Simulation summary

According to RPBE//r²SCAN+rVV10, the reaction HF(g) → HF(surface, split or whole) on AlN(10-10), with one OH on each top Al and one H on each top N, after adsorbing 2.2 HF per nm² (0.93 nm² cell) (remark: not checked against measurements; a rebuilt layer, which a real surface needn't reach; the starting surface has a lower form) has a mean reaction energy (from zero up to this coverage) of -1.71 eV and a mean reaction energy (from 1.1 per nm² up to this coverage) of -1.16 eV.

At the harmonic transition-state theory on RPBE//rev-vdW-DF2 level, CFCOH* → CFCO* + H* on Rh(211) shows a log10 of the forward rate constant in s⁻¹ (200 °C) of 5.6, a log10 of the forward rate constant in s⁻¹ (300 °C) of 7.0, a log10 of the forward rate constant in s⁻¹ (400 °C) of 7.9, a log10 of the backward rate constant in s⁻¹ (300 °C, per site at unit coverages) of 3.3 and a log10 of the reaction probability per collision from the gas (300 °C) of 0.0.

According to rev-vdW-DF2 with HSE06 band edges, cobalt on the aluminum site ($\mathrm{Co_{Al}}$) in CuAu-I Ga$_{0.5}$Al$_{0.5}$As (chemically ordered alloy, elemental reservoirs (Δμ$_{i}$ = 0 for all species)) (remark: not checked against measurements) has a formation energy with Fermi level in mid gap of 2.00 eV and a most stable charge with Fermi level in mid gap of -1 e.

According to LAK on r²SCAN geometries, an O atom (bonded to 1 In and 3 Zn at 1.94 to 2.15 Å) in a-InGaZnO (In:Ga:Zn = 1:2:1) (quenched structure 3, no defects) (remark: such values missed their lab check; a learned potential made the glass) has a quadrupole coupling C_Q of ¹⁷O of -1.55 MHz.

At the r²SCAN+rVV10 level, a C atom (bonded to H and 2 O, and to Si of the surface) of intact adsorbed HCOOH on clean Si(100)-p(2×2) with buckled dimers (areal coverage of 0.85 per square nanometer) (remark: at best metastable, as a reacted form is lower) shows a bond length C-H of 1.09 Å, a shortest bond length C-O of 1.38 Å, a longest bond length C-O of 1.47 Å, a bond length C-Si (to the surface) of 2.00 Å and a height above the adsorbate-free surface's top heavy atom of 1.5 Å.

According to r²SCAN+rVV10, a short-circuited SrRuO$_{3}$/BaTiO$_{3}$/SrRuO$_{3}$ (001) capacitor with a tetragonal P4mm film and RuO$_{2}$-terminated electrodes (17 cation planes thick, ending in BaO, cubic perovskite SrRuO3 strained to fit the film, abrupt single-domain model, with Sr in place of all the outermost cations at its top interface, polarized away from the top interface) (remark: not checked against measurements; sensitive to spin) has an out-of-plane electric field in the film (negative if it opposes the polarization) of -2.4 MV/cm.

According to r2SCAN, the fcc Cu(111)/S (3 atoms/nm²)/fcc Cu(111) interface (from the lower lead upward, close-packed rows aligned, the leads mutually twinned) (remark: an idealized interface) has a mean Bader charge of the interlayer's S atoms of -0.76 e and a shortest S-Cu distance of 2.32 Å.

According to DD-RSH-CAM, O on As's site in zinc-blende InAs (F-43m) has a distance from the O atom to its nearest neighbour, In (charge +1) of 2.18 Å and a displacement of the O atom from the lattice site (charge +1) of 0.48 Å.

At the r2SCAN level, (Mg, Si)-codoped w-AlN with Mg on 8.33% and Si on 8.33% of cation sites (single-domain (0001) epitaxial film, -2% biaxial strain, alloy modeled by one Al$_{40}$Mg$_{4}$Si$_{4}$N$_{48}$ SQS) (remark: the same calculation in r2SCAN+rVV10 missed its lab check) shows a piezoelectric constant d33,f of a clamped film (along its normal) of 2.62 pm/V.

At the PBE0-D3(BJ) on r²SCAN+rVV10 geometries level, the reaction B-O + NH3 → B-NH2 + H-O of one molecule with one B-O bond in BPSG with an atomic ratio B:P:Si = 3:2:14 (modeled as Si$_{28}$B$_{6}$P$_{4}$O$_{75}$) (at a representative 1.37 Å B–O bond, attacked B coordinated by 3 O, leaving O by 1 B and 1 Si, B–O–Si angle 138°) (remark: not checked against measurements; the glass is a bond-switching model) shows an energy of the molecule beside the bond before it reacts (relative to the free gas and the empty glass) of -0.72 eV.

According to r²SCAN-D4/SMD//B3LYP-D4, the aqueous oxidation of the Ge-Si bond of Ge(OH)3-SiH3 (a cluster model of SiGe) by peracetic acid (3 further explicit waters, etchant at 1 mol/L, multistep oxidation) (remark: this method missed its lab check; ωB97M-V's barriers for Ge and SiGe are far above those from measured etch rates) has a Gibbs energy barrier at 25 °C (largest rise from the reactants or any minimum reached first) of 61.8 kJ/mol and a log10 of the Eyring rate per bond in s⁻¹ (25 °C, 1 mol/L of etchant) of 2.0.

According to r²SCAN ΔSCF on r²SCAN+rVV10 geometries, a Cl atom (bonded to Ti of the surface) of reacted TiCl4 (split into Cl3Ti (on Si and Ti) and Cl (on Ti)) on clean C54-TiSi$_{2}$(001) (areal coverage of 0.64 per square nanometer) (remark: its lab check passed, but had no case like this; the thin slab distorts; the surface is metastable, as it has a lower form; other products may be lower) has a core-level Cl 2p3/2 binding energy (from the Fermi level, calibrated to one measured line) of 198.07 eV.